Simulation summary

The etch step (*Si)3SiF + H(g) → (*Si)2SiHF + *Si• (H• breaking the Si-Si back bond) on F-terminated Si(111) with one F per top-layer Si atom (cell area 1.15 nm²) was studied in r2SCAN+rVV10 (remark: not checked against measurements), where its adsorption energy of the reactant in the initial state, negative when bound equals -0.04 eV.
The etch step (*Si)2(*SiH)GeH + HCl(g) → (*Si)(*SiH)GeHCl + *SiH (HCl breaking the Ge-Si back bond) on Si<sub>0.5</sub>Ge<sub>0.5</sub>(100)-(2×1), with one H on each dimer atom (site with one Ge atom initially bonded to one H (1.54 Å) and three Si (2.40, 2.41, 2.44 Å), 1.22 nm² surface cell) was studied in HSE06-D3(BJ)//r2SCAN+rVV10 (remark: not checked against measurements; one random arrangement of the alloy), where its adsorption energy of the reactant in the initial state, negative when bound equals -0.24 eV and its minimum ΔE<sub>rxn</sub> over the sites sampled (separated reactants → product) equals 0.06 eV.
The reaction N-SiH2(NEt2)* + NH2 → N-SiH(NEt2)* + NH3 (hydrogen abstraction by a radical; following N-H* + SiH2(NEt2)2 → N-SiH2(NEt2)* + HNEt2; the grafted Si is bonded to one NH of the surface) on β-Si<sub>3</sub>N<sub>4</sub>(0001) with NH<sub>2</sub> at 6.0 × 10¹⁴ cm⁻² and NH at 6.0 × 10¹⁴ cm⁻² (simulation cell of area 1.50 nm²) was studied in rev-vdW-DF2//r2SCAN+rVV10 (remark: not checked against measurements; no other adsorption site was searched), where its pre-reaction adsorption energy (negative = energetically favorable) equals -0.32 eV.
The reaction O-Mo(NMe2)3* + H2O → O-Mo(NMe2)2(OH)* + HNMe2 (co-reactant's ligand exchange; following O-H* + Mo(NMe2)4 → O-Mo(NMe2)3* + HNMe2; the grafted Mo is bonded to one O of the surface) on α-cristobalite SiO<sub>2</sub>(101) with 4.9 single Si-OH groups per nm² (surface supercell of 1.63 nm²) was studied in RPBE//r2SCAN+rVV10 (remark: not checked against measurements), where its ΔE<sub>ads</sub> before reaction (negative if bound) equals -0.21 eV and its E<sub>rxn</sub> (separated products vs. separated reactants) equals -0.11 eV.
The reaction SiH2Cl2(g) + Cl* → H* + SiHCl3(g) (exchange with a surface group; the two bonds swap partners) at a surface Ge atom on Cl/Ge(111) (surface supercell of 1.25 nm²) was studied in HSE06-D3(BJ)//r2SCAN+rVV10 with a CCSD(T) cluster correction (remark: not checked against measurements), where its ΔE<sub>ads</sub> before reaction (negative if bound) equals -0.29 eV, its E<sub>rxn</sub> (separated products vs. separated reactants) equals -0.32 eV, its reaction energy ΔE, separated reactants → adsorbed products (before desorption) equals -0.69 eV and its energy of desorption of the gaseous product equals 0.37 eV.
Within HSE06-D3(BJ)//r2SCAN+rVV10, the reaction O-H* + SiMe3(NEt2) → O-SiMe3* + HNEt2 (first ligand exchange) on hydroxylated monoclinic HfO2(-111), with 2.3 terminal OH and 2.3 bridging OH per nm² (1.31 nm² cell) (remark: not checked against measurements) is found to have a ΔE<sub>ads</sub> before reaction (negative if bound) of -1.20 eV, an E<sub>rxn</sub> (separated products vs. separated reactants) of -1.06 eV, a reaction energy from separated reactants to separated products, best site found of -1.25 eV, a reaction energy ΔE, separated reactants → adsorbed products (before desorption) of -1.51 eV and an energy of desorption of the gaseous product of 0.45 eV.